First-principles data

optB88-vdW//rev-vdW-DF2 gives the reaction RuCp2* → Ru(cyclo[CCHCHCHCH])(Cp)* + H* on Ru(10-15) precovered with 1.8 (Cp) per nm² (1.69 nm² cell) (remark: the same calculation in rev-vdW-DF2 missed its lab check on clean surfaces' barriers; it binds differently on the clean surface) a transition-state destabilization relative to the clean surface, both energies referenced to the gas (positive = less stable) of 1.09 eV.